First-principles data

r²SCAN+rVV10 run on tetragonal SnNi2Ti2 (P42/mnm, No. 136) finished: ratio of the second-greatest to the greatest of the three principal plasma energies = 0.86, share of sunlight that a flat surface absorbs = 40 %, transmittance of daylight through a film 200 nm thick = 0.00 %, plasmonic quality −ε1/ε2 at 555 nm = 0.08, reflectance at 555 nm = 58 %, contrast of the reflectance between polarisations at 555 nm = 7 points
r2SCAN run on monoclinic AgRhNd2 (P21/m, No. 11) finished: ratio of the second-greatest to the greatest of the three principal plasma energies = 0.91, share of sunlight that a flat surface absorbs = 43 %, transmittance of daylight through a film 10 nm thick = 24 %, plasmonic quality −ε1/ε2 at 350 nm = 0.402, reflectance at 350 nm = 53 %, contrast of the reflectance between polarisations at 350 nm = 7 points